First-principles data

We ran r²SCAN on monoclinic Al₃B₂P₄As(010) surface [Cm, No. 8] (3.6 Å thin film) and found that its electron affinity (EA) is 3.83 eV. When orthorhombic intermetallic MgNiIn(100) surface [Pnma, No. 62] (17.0 Å thin film) is calculated with LDA (remark: doubtful: it includes the strain energy of another functional's geometry), the specific surface energy is 1.40 J/m². When orthorhombic Zr₂TaGe₆ (zirconium tantalum germanide) [C222, No. 21] is calculated with r²SCAN, the density of electronic states g(E) within roughly 0.2 eV on either side of the Fermi level is 0.277 states/eV per atom. When monoclinic KCr₃S₅ (potassium chromium sulfide) [C2/m, No. 12] is calculated with r²SCAN (remark: not the ground state), the largest local spin magnetic moment μ_spin is 2.930 μB. We ran LAK on Ir3Rh3TiAl [Fmmm] and found that its density of electronic states g(E) within roughly 0.4 eV on either side of the Fermi level is 0.742 states/eV per atom. When the Va_La[0] defect in tetragonal La₆YS₈ (lanthanum yttrium sulfide) [I4/mmm, No. 139] (30-atom host supercell) is calculated with r²SCAN (remark: doubtful), the density of electronic states g(E) within roughly 0.4 eV on either side of the Fermi level is 0.377 states/eV per atom. When the (001) surface of LiCaBi [Pnma] (12.6 Å film) is calculated with r²SCAN, the electron affinity (EA) is 1.96 eV. When the W_Mo defect in Cr3Si-type trimolybdenum silicide (1 out of 24) is calculated with HSE06, the density of electronic states g(E) within roughly 0.4 eV on either side of the Fermi level is 0.388 states/eV per atom. When Ga substituting for Sn (next to 1 Ge, 1 Si and 2 Sn) in Sn3Ge5Si6 [P1] (1 in 6) is calculated with r²SCAN, the a is 3.977 Å, the b is 7.020 Å, the cell length c is 12.26 Å, the average distance from the impurity site to the 4 nearest atoms is 2.526 Å and the change in average atomic volume is -1.776 %. When the (110) surface of tetragonal TaRu₃Ge₂ (tantalum ruthenium germanide) [P4/mmm, No. 123] (8.5 Å thin film) is calculated with PBEsol, the density of electronic states g(E) within roughly 0.2 eV on either side of the Fermi level is 0.397 states/eV per atom. When the (001) surface of orthorhombic Ti₂As (titanium arsenide) [Pnma, No. 62] (4.1 Å thin film) is calculated with HSE06, the density of electronic states g(E) within roughly 0.2 eV on either side of the Fermi level is 0.729 states/eV per atom. We ran r²SCAN on a neutral Ni vacancy (site 1 of 3) in IrCo2Ni3Si6 [Pmm2] (48-atom cell) and found that its density of electronic states g(E) within roughly 0.4 eV on either side of the Fermi level is 0.257 states/eV per atom, its spin polarization ratio near the Fermi energy is -20.90 %, its net spin magnetisation per cell is 4.534 μB and its largest local spin magnetic moment μ_spin is 0.737 μB.